We ran r²SCAN ΔSCF on r²SCAN+rVV10 geometries on a C atom (in C6H18HfN3; bonded to 3 H and N; one of 6 alike) of the adsorbed product of the step Hf(NMe2)4 → Hf(NMe2)3* + NMe2* on hexagonal La2O3 with a bare (0001) surface (adsorbate coverage of 0.83 per nm²) (remark: not checked against measurements; the product may have lower forms; a little less sure, as it converged slowly) and found that its C 1s CLS referenced to C bonded to 3 H and N in free Hf(NMe2)4, average of 8 like atoms is -1.30 eV and its C 1s core-level shift, final-state (screening) term, referenced to the average over 8 C bound to 3 H and N in gaseous TDMAH is -0.87 eV. We ran PBEsol ΔSCF on r²SCAN+rVV10 geometries on a C atom (in C12H31GaN3; bonded to 2 H, N and C; C-N 1.49 Å, C-C 1.51 Å; one of 2 alike) of reacted Ga(NEt2)3 (turned into C12H31GaN3 (with H from the slab, on O)) on α-cristobalite SiO2 (101) with silanol number αOH = 4.9 nm⁻² (single silanols) (adsorbate coverage of 0.61 per nm²) (remark: not checked against measurements; other products may be lower) and found that its core-level C 1s binding-energy shift (relative to C bonded to 2 H, N and C in gaseous Ga(NEt2)3) is 0.81 eV. When a C atom (bonded to H and 2 C) of intact adsorbed Pt(MeCp)Me3 on adsorbate-free Ru (0001) facet (adsorbate coverage of 0.99 per nm²) is calculated with r²SCAN ΔSCF on r²SCAN+rVV10 geometries (remark: not checked against measurements; partly dissociated, with a bond stretched by over 18%; at best metastable, as a reacted form is lower), the core-level C 1s binding-energy shift (relative to C bonded to H, 2 C and Pt in gaseous Pt(MeCp)Me3, 1.43, 1.43 and 2.33 Å from its heavy neighbours, after adding the adsorbate-free surface's work function) is -1.37 eV, the initial-state part of the C 1s shift (relative to C bonded to H, 2 C and Pt in gaseous Pt(MeCp)Me3, 1.43, 1.43 and 2.33 Å from its heavy neighbours, after adding the adsorbate-free surface's work function) is 0.77 eV and the final-state (screening) part of the C 1s shift (relative to C bonded to H, 2 C and Pt in gaseous Pt(MeCp)Me3, 1.43, 1.43 and 2.33 Å from its heavy neighbours, after adding the adsorbate-free surface's work function) is -2.14 eV. We ran r²SCAN ΔSCF on r²SCAN+rVV10 geometries on a C atom (bonded to 3 H and N; C-N 1.49 Å; one of 2 alike) of intact adsorbed Hf(NMe2)4 on chlorine-passivated Si0.5Ge0.5(100)-2×1 surface (one Cl on each dimer atom) (adsorbate coverage of 0.82 per nm²) (remark: not checked against measurements; one random arrangement of the alloy; at best metastable, as a reacted form is lower) and found that its C 1s CLS referenced to C bonded to 3 H and N in free Hf(NMe2)4, average of 8 like atoms is 0.16 eV, its ΔEIS(C 1s) relative to C bonded to 3 H and N in gaseous Hf(NMe2)4, averaged over 8 such atoms is 1.91 eV and its C 1s core-level shift, final-state (screening) term, referenced to the average over 8 C bound to 3 H and N in gaseous TDMAH is -1.75 eV. We ran PBEsol ΔSCF on r²SCAN+rVV10 geometries on a C atom (in C5H16NSi, which has no bond to the surface; bonded to 3 H and N; one of 2 alike) of reacted SiMe3(NMe2) (turned into C5H16NSi (with H from the slab, with no bond to the surface)) on GaN(0001), with OH on three in four of the top Ga atoms and H2O on the rest (coverage 0.95 per nm²) (remark: not checked against measurements; the slab has an unscreened polarization field; the surface is metastable, as it has a lower form; other products may be lower) and found that its XPS chemical shift of C 1s with respect to C bonded to 3 H and one N in gaseous (dimethylamino)trimethylsilane is 0.37 eV. We ran r²SCAN ΔSCF on r²SCAN+rVV10 geometries on a C atom (bonded to 2 H, N and C; one of 2 alike) of intact adsorbed SiH3(NEt2) on adsorbate-free Cu (111) facet (adsorbate coverage of 1.14 per nm²) (remark: not checked against measurements) and found that its core-level C 1s binding-energy shift (relative to C bonded to 2 H, N and C in gaseous SiH3(NEt2), after adding the adsorbate-free surface's work function) is -0.85 eV, its initial-state part of the C 1s shift (relative to C bonded to 2 H, N and C in gaseous SiH3(NEt2), after adding the adsorbate-free surface's work function) is 1.29 eV and its final-state (screening) part of the C 1s shift (relative to C bonded to 2 H, N and C in gaseous SiH3(NEt2), after adding the adsorbate-free surface's work function) is -2.14 eV. We ran PBEsol ΔSCF on r²SCAN+rVV10 geometries on a C atom (bonded to N and 3 C) of intact adsorbed Ta(NtBu)(NEt2)3 on a-Al2O3 (7.2 OH/nm²) (adsorbate coverage of 0.45 per nm²) (remark: not checked against measurements; one small patch, and a learned potential made the glass; the surface is metastable, as it has a lower form; at best metastable, as a reacted form is lower) and found that its core-level C 1s binding-energy shift (relative to C bonded to N and 3 C in gaseous Ta(NtBu)(NEt2)3) is -0.55 eV. We ran r²SCAN ΔSCF on r²SCAN+rVV10 geometries on a C atom (bonded to H and 2 C; one of 5 alike) of intact adsorbed aniline on (001)-oriented anatase TiO2 after surface hydroxylation (4.7 × 10¹⁴ terminal OH groups/cm²) (adsorbate coverage of 0.78 per nm²) (remark: not checked against measurements; the real surface's full reconstruction is left out) and found that its C 1s BE shift vs. C bound to H and 2 C in aniline vapor, averaged over 5 such atoms is 0.00 eV, its initial-state part of the C 1s shift (relative to C bonded to H and 2 C in gaseous aniline, a mean over 5 such atoms) is 1.19 eV and its final-state (screening) part of the C 1s shift (relative to C bonded to H and 2 C in gaseous aniline, a mean over 5 such atoms) is -1.19 eV.